crystal, system, theory, energy relative to the unstrained cell [meV/atom], "uniaxial stress, positive in tension [GPa]"
chalcopyrite AgGaS2, "ε_[001] = +1.5%, uniaxial", N12, 0.456, 0.581